Calculated properties

Crystal & Case & Method & Remark & Result \\
\hline
thermal ALD of Ru on Ru(0001) from RuCp2, then H2O & doses: 10 Pa for 2 s then 100 Pa for 10 s, with 5 s purges & a mean-field microkinetic model on rev-vdW-DF2 (worse than guessing on published processes) & this model missed its lab check; the model has no sink for the precursor's carbon, so any that stays limits growth; rests on which adsorbates are assumed to crowd each other; the precursor may go on decomposing, so the real window may end far lower; the film may be impure; near this end, the cycles swing, perhaps falsely, and their mean is taken & minimum ALD-window substrate temperature (50–400 °C scanned) 350 °C \\
Rh thermal ALD process [RhCl(PF₃)₂]2/HCOOH on Rh(211) & doses: 10 Pa for 2 s then 100 Pa for 10 s, with 5 s purges & a mean-field microkinetic model on rev-vdW-DF2 (worse than guessing on published processes) & this model missed its lab check; every site acts as a step edge in the model & minimum ALD-window substrate temperature (50–400 °C scanned) 50 °C; upper temperature limit of the ALD window (scanned from 50 to 400 °C) 350 °C \\